When Nb2WMo9 [Immm] is calculated with DFT-r2SCAN (remark: doubtful), the energy of mixing from NbMo3 and WMo3 in the Immm structure is -3.296 meV/atom.